Calculated properties

When a silver atom occupying a magnesium lattice site in Mg2Pt6B (Fm-3m) (1 out of 8) is calculated with optPBE-vdW, the density of states within about 0.4 eV of the Fermi energy is 0.543 states/eV per atom.
When a neutral germanium antisite on the molybdenum site (next to 10 Si) in ordered W0.5Mo0.5Ge0.25Si1.75 (P4mm) (48-atom supercell) is calculated with r2SCAN+SOC, the density of states within about 0.4 eV of the Fermi energy is 0.191 states/eV per atom.